Simulation summary

Cl12 Cr2 In3 K1 V2 (C2); r²SCAN; magnetic moment 0.00 μB per atom
ThMo₂O₈ (thorium molybdate) (P2₁2₁2₁); r²SCAN; formation energy -2.70 eV per atom; vs experiment: ThMo2O8 (phase not stated): formation enthalpy -2742.2 kJ/mol (298.15 K, solution calorimetry)
Ba4 Si1 Te2 (I4̄2d); DD-r2SCANH with spin-orbit coupling; excess of the least direct gap over the band gap by DD-r2SCANH 0.00 eV
Al1 H3 Mo3 N8 O1 Si2 (0 1 0) (Cm); r2SCAN+D4; surface energy 3.48 J/m²
MgCo8CdB8 (P21/m); r²SCAN; shear modulus 108 GPa; Young's modulus 274 GPa
Na2Tl5Ag3Mg2Hg2S14 (P21); r²SCAN; volume 25.9 Å³ per atom
VMoO₅ (vanadyl molybdate) (Pnma); r2SCAN+U; formation energy -2.12 eV per atom
Zr2W7Cu3 (P4/mmm); r²SCAN; bulk modulus 212 GPa
La3 O6 Sn1 (R3̄); r²SCAN; formation energy -3.13 eV per atom
Ca2 Cu1 S4 Y1 (Pnma); a learned potential, on a structure that the potential relaxed and DFT didn't; volume by a learned potential, on a structure that it relaxed and DFT didn't 22.28 Å³ per atom; formation energy by a learned potential, on a structure that it relaxed and DFT didn't -2.001 eV per atom; energy above rivals by a learned potential, on a structure that it relaxed and DFT didn't 59 meV per atom
Gd1 H2 K1 N2 (0001) (R3̄m); r²SCAN (remark: may be polar); surface energy 0.90 J/m²
Ca4SnSe2S3 (P4/nmm), (001) surface; r²SCAN; ionization energy 3.95 eV
K2PaCl6 (P21/c); r2SCAN+rVV10 (remark: the magnetic order is undecided); magnetic moment 0.11 μB per atom
Cu1 Na2 Sb1 (Cmcm); r2SCAN+rVV10; formation energy -0.35 eV per atom
KBa12Sr3Ir8Ta8O48 (F-43m); r²SCAN; volume 13.2 Å³ per atom
Cd15 Ge16 N32 Sn1 (P1); r2SCANh; calculated band gap with spin-orbit coupling 0.93 eV; density 6.76 g/cm³; energy above competing phases 30 meV/atom
Ge1 O4 Pd1 Rb2 (P1̄); HSE06; calculated band gap 3.19 eV
zircon-type gadolinium orthoarsenate, ion: H, by: interstitial, directions: 3; a search for hops corrected in HSE06 (with a learned potential, which alone relaxed some or all structures); migration barrier for interstitial H in all three directions, by HSE06 0.45 eV
Be2 Mo1 (3 1 1) (Fd3̄m); r²SCAN; surface energy 3.33 J/m²
ZrTa2S7 (P21/m); r2SCAN+rVV10; magnetic moment 0.00 μB per atom
Bi1 H2 In1 O4 (Cm); r2SCAN+rVV10; calculated band gap 1.98 eV
Cs2 Nd1 Sc1 Te4 (Pmma); r²SCAN; volume 39.2 Å³ per atom
Pt8Ge (P-31m), (2-1-11) surface; r²SCAN; surface energy 1.44 J/m²
Ca2 Cu2 Ga1 (1 0 0) (Immm); r²SCAN; surface energy 0.75 J/m²